Simulation summary

gaseous cyclohexanone
functional: binary-encounter-Bethe (BEB) theory on G0W0 levels//ωB97X-D3(BJ)
remark: not checked against measurements
Maxwellian electron-impact ionization rate coefficient at Te = 2 eV: 2.6e-16 m³/s
Maxwellian electron-impact ionization rate coefficient at Te = 3 eV: 2.4e-15 m³/s
Maxwellian electron-impact ionization rate coefficient at Te = 5 eV: 1.8e-14 m³/s
Maxwellian electron-impact ionization rate coefficient at Te = 10 eV: 1.1e-13 m³/s

zinc blende GaP [F4̄3m], Pᵢ defect, charge 0, Cs symmetry, atom: the defect's P, with 1 P and 1 Ga as neighbours
functional: DFT (r2SCAN)
ωE (stiffest axis, all other atoms clamped): 436 cm-1
Einstein wavenumber along the intermediate principal axis (all other atoms fixed): 302 cm-1
lowest principal Einstein frequency of the atom with the rest of the lattice held fixed: 127 cm-1

gas-phase abstraction Ru(acac)3 + CH3 → Ru(CH3C(O)CHC(CH2)O)(acac)2 + CH4, acac: acetylacetonate
functional: transition-state theory with Eckart tunneling on PW6B95-D3(BJ)//ωB97X-D3(BJ)
remark: not checked against measurements
log10 of the high-pressure-limit rate constant (cm³ molecule⁻¹ s⁻¹) at 100 °C: -16.7
log10 of the high-pressure-limit rate constant (cm³ molecule⁻¹ s⁻¹) at 200 °C: -16.2
log10 of the high-pressure-limit rate constant (cm³ molecule⁻¹ s⁻¹) at 300 °C: -15.7
log10 of the high-pressure-limit rate constant (cm³ molecule⁻¹ s⁻¹) at 400 °C: -15.4

V_O near the a-Al₂O₃/1L-MoS₂ interface, a-Al₂O₃, distance to interface 1: 1.5 Å, site coordination: 3 Al, EF = E_VBM(ML MoS₂), reference: O₂ molecule
functional: HSE06+D3(BJ)
remark: one site in one model; includes a wider rearrangement of the stack; not converged with the cell's size; a lower structure may be missing; not checked against measurements
formation energy of the +2 charge state: 0.56 eV

a-InGaZnO (In:Ga:Zn = 2:1:3), O atom (bonded to 2 In and 2 Zn at 1.91 to 2.25 Å), sample 3, generated by quenching, no defect introduced
functional: r2SCAN with semicore states
remark: such values missed their lab check; a learned potential made the glass
¹⁷O quadrupolar coupling constant C_Q: -1.72 MHz

gas-phase protolysis MoH2(EtCp)2 + HI → MoH(EtCp)2I + H2
functional: ωB97M-V//ωB97X-D3(BJ)
remark: this method missed its lab check on activation energies
activation enthalpy ΔH‡ at 298 K for the singlet pathway from isolated reactants: 70.5 kJ mol⁻¹

B-precovered Ir(211) (3.7 B per nm²) with adsorbed BH₃, lateral cell area: 1.09 nm²
functional: optB88-vdW//rev-vdW-DF2
remark: the same calculation in rev-vdW-DF2 missed its lab check on clean surfaces; a bond is so stretched that an adsorbate may be little more than its pieces; an adsorbed state may be short-lived
surface binding energy of the adsorbate, Eb (negative if bound): -2.78 eV

Si dangling bond with two Si and one O back bonds near the interface of Si(001) with a HfO₂/SiO₂ stack, 0.6 Å into the Si from interface 1, the upper (001) face of Si against SiO2, total charge +1, reaction: Si-H → bare Si + H in a nearby bond
functional: r2SCAN + transition-state theory with a kT/h prefactor
remark: one path at one site in one model; the products have a lower arrangement; the same calculation in HSE06 missed its lab check
log10 of the backward rate constant in s⁻¹, including ZPE correction, at 125 °C: 6.8
log10 of the backward rate constant in s⁻¹, including ZPE correction, at 400 °C: 9.5

amorphous Al₂O₃ with a surface F coverage of 7.2 nm⁻², band of the antisymmetric Al-F stretch of F bonded to two Al (one mode per cell), A_cell = 1.1 nm²
functional: DFT-PBEsol
remark: not checked against measurements; one small patch, and a learned potential made the glass; less sure, as it couples to atoms that were held
infrared band strength per cell for out-of-plane polarisation: 1.6 km/mol

H/4H-SiC(0001) at a coverage of one H on every surface Si site, etch step (*C)3Si• + Cl2(g) → (*C)3SiCl + Cl(g) (the dangling bond taking Cl from Cl2), 0.98 nm² slab model
functional: r2SCAN+rVV10
remark: on the hexagonally stacked one of this polytype's two terraces
length of the new silicon–chlorine bond in the reaction product: 2.07 Å

surface reaction ZrF₄* + AlH₃* → AlH₃F* + ZrF₃* on Al-terminated D0_23-ZrAl₃(110)
functional: optB88-vdW//rev-vdW-DF2
remark: this method puts whole depositions too far uphill
ΔE of reaction with adsorbates at infinite separation: 0.96 eV

Co diffusion along the coincidence interface of Cu(111) with Ta-terminated trigonal Ta2N(0001), 13:9 coincidence cell, rotation angle 13.9°, Ta₂N strained by -1.2% and -1.2%
functional: DFT (r2SCAN)
remark: this method missed its lab check; an idealized interface
activation enthalpy of diffusion in the [1̄01] direction, including any defect formation enthalpy: 1.61 eV
activation enthalpy of diffusion in the [12̄1] direction, including any defect formation enthalpy: 1.61 eV
activation energy in the easiest direction minus the bulk value: -0.38 eV
segregation-corrected activation energy difference, Qgb + E_seg − Q_bulk (easiest direction): -0.66 eV